DFT results

1. SiTe (space group Cm): r2SCAN and r2SCAN+rVV10 (remark: signs depend on the cell's orientation) ionic contribution to the electro-optic coefficient r33 18.5 pm/V, ionic contribution to the electro-optic coefficient r31 -7.41 pm/V, ionic contribution to the electro-optic coefficient r53 -7.93 pm/V, ionic contribution to the electro-optic coefficient r13 9.50 pm/V, ionic contribution to the electro-optic coefficient r11 -3.43 pm/V, ionic contribution to the electro-optic coefficient r51 2.97 pm/V
2. Bi1 Mg2 O6 Sb1 (space group No. 146): r²SCAN (remark: signs depend on the cell's orientation) ionic contribution to the electro-optic coefficient r33 -1.72 pm/V, ionic contribution to the electro-optic coefficient r51 -1.64 pm/V, ionic contribution to the electro-optic coefficient r11 -1.26 pm/V, ionic contribution to the electro-optic coefficient r41 0.92 pm/V, ionic contribution to the electro-optic coefficient r13 0.72 pm/V, ionic contribution to the electro-optic coefficient r22 -0.54 pm/V